First-principles data

Formula	Symmetry	Theory	Magnitude of CQ(S) [MHz]	Highest S NQR frequency [MHz]
Y8AsTe4S3	R-3m, rhombohedral	r2SCAN+rVV10	0.974	0.497